DFT results

A Si-on-B substitution in GaAl2BP4 in #25 (1 out of 4) was studied in PBEsol (remark: doubtful), where its substitution energy equals -0.61 eV.
Within PBEsol, Sn substituting for Al in ScAlO3 in R3c (1 in 8) is found to have a substitution energy of 6.40 eV.
Within MACE-MPA-0 (machine-learned potential), a Cd-on-Li substitution in LiSrSbS3 in #14 (1 out of 4) is found to have a substitution energy of 1.36 eV.
Within PET-OMat-S (machine-learned potential), a Nb-on-Mo substitution in ordered W0.5Mo0.5S1.5Se0.5 in #156 (1 out of 4) (remark: doubtful: it includes the strain energy of another functional's geometry) is found to have a substitution energy of -0.35 eV.
Within PBE, an Al-on-In substitution in ordered Sc0.75In0.25N in #47 (1 out of 4) is found to have a substitution energy of -2.68 eV.
Within PBE+D3(BJ), a Sn-on-Ga substitution (site 4 of 4) in ordered GaP0.25As0.75 in #160 (-0.5% biaxial strain in the (0001) plane (cubic {111}), 1 in 16 substituted) (remark: doubtful: it includes the strain energy of another functional's geometry) is found to have a substitution energy of 1.30 eV.
Within MACE-MPA-0 (machine-learned potential), a N-on-O substitution in zirconium oxide (Zr3O) in #167 (1 out of 8) is found to have a substitution energy of 2.17 eV.
A Cl-on-Se substitution in MoSeTe in #187 (1 out of 8) was studied in rev-vdW-DF2, where its substitution energy equals 0.64 eV.
A Ni-on-Cr substitution in tungsten molybdenum chromium nitride (W2MoCrN4) in #164 (1 out of 4) was studied in r2SCAN (remark: doubtful), where its substitution energy equals -1.07 eV.
An In-on-Sn substitution in copper zinc tin selenide (Cu2ZnSnSe4) in #121 (1 out of 4) was studied in PBE+D3 (remark: doubtful: it includes the strain energy of another functional's geometry), where its substitution energy equals -0.41 eV.
Within LAK, In substituting for Al (site 1 of 4) in GaAl4P5 in Cm (1 in 12) (remark: doubtful: it includes the strain energy of another functional's geometry) is found to have a substitution energy of 0.73 eV.
A Cl-on-S substitution (site 2 of 3) in ordered GaSe0.625S0.375 in #1 (1 out of 6) was studied in SevenNet-l3i5+D3(BJ) (machine-learned potential), where its substitution energy equals 0.00 eV.
Within SevenNet-l3i5 (machine-learned potential), B substituting for C in C in Fd-3m (1 in 32) is found to have a substitution energy of 1.03 eV.
Cd substituting for In (site 1 of 2) in In2Ga3As5 in Cm (1 in 6) was studied in r2SCAN+rVV10, where its substitution energy equals 0.87 eV.
A Sn-on-Bi substitution in zinc-blende GaBi (1 out of 16) was studied in PET-OMAD-S (machine-learned potential), where its substitution energy equals 0.09 eV.
An In-on-Ta substitution in TaSiC2 in #186 (1 out of 8) was studied in r2SCAN (remark: doubtful: it includes the strain energy of another functional's geometry), where its substitution energy equals 1.52 eV.
S substituting for N (next to 3 In and 3 Sc) in Sc2InN3 in P-3m1 (1 in 12) was studied in PBE, where its substitution energy equals 1.39 eV.
A Bi-on-Ti substitution in TiGeO4 in #30 (1 out of 4) was studied in SevenNet-l3i5 (machine-learned potential), where its substitution energy equals 6.89 eV.
A Se-on-N substitution (site 2 of 4) in ordered Ga2.5Al0.5N2As in #156 (1 out of 12) was studied in WC (remark: doubtful: it includes the strain energy of another functional's geometry), where its substitution energy equals 0.28 eV.
Within PBE, a Cl-on-Te substitution in zinc-blende CdTe (1 out of 16) is found to have a substitution energy of 0.26 eV.
Within PET-OMat-S (machine-learned potential), a P-on-C substitution in Zr2CS MAX phase in #194 (1 out of 8) is found to have a substitution energy of 0.25 eV.
Within PBE+D3(BJ), an As-on-Ge substitution (next to 4 Ge) in Ge3C in #164 (1 out of 24) (remark: doubtful: it includes the strain energy of another functional's geometry) is found to have a substitution energy of 0.41 eV.
Within SevenNet-l3i5 (machine-learned potential), an O-on-C substitution (site 3 of 3) in titanium carbide (Ti8C5) in #166 (1 out of 10) is found to have a substitution energy of -2.73 eV.
Within MACE-MPA-0+D3(BJ) (machine-learned potential), a Fe-on-Mo substitution (site 2 of 2) in tungsten molybdenum sulfide (WMo2S6) in #8 (1 out of 6) is found to have a substitution energy of 2.28 eV.
Within LDA, a Sn-on-Sb substitution in ordered In0.5Al0.5As0.5Sb0.5 in #156 (1 out of 9) is found to have a substitution energy of 0.51 eV.
Ru substituting for In (site 4 of 4) in In4Sb3As in P3m1 (1 in 16) was studied in PBEsol, where its substitution energy equals 1.89 eV.
A P-on-S substitution (site 1 of 7) in ordered W0.5Mo0.5S1.75Te0.25 in #156 (1 out of 21) was studied in r2SCAN+D3(BJ), where its substitution energy equals 1.77 eV.
An Ag-on-In substitution in Pt-In-Ga compound PtInGa in #216 (1 out of 8) was studied in PBEsol, where its substitution energy equals 0.89 eV.
A N-on-O substitution in cubic Ag2O in #224 (1 out of 8) was studied in PBE, where its substitution energy equals 2.95 eV.
Within r2SCAN, a vanadium-on-Mo substitution (next to 4 S and 2 Se) in ordered MoSSe0.25Te0.75 in #8 (1 out of 8) (remark: doubtful: it includes the strain energy of another functional's geometry) is found to have a substitution energy of -0.25 eV.
A Sb-on-Te substitution in ordered MoS0.5SeTe0.5 in #156 (1 out of 4) was studied in optB88-vdW (remark: doubtful: it includes the strain energy of another functional's geometry), where its substitution energy equals 0.81 eV.
Within PET-OMat-S (machine-learned potential), an As-on-P substitution (next to 4 Mo and 2 Ti) in titanium molybdenum phosphide (TiMoP2) in #44 (1 out of 18) is found to have a substitution energy of 0.70 eV.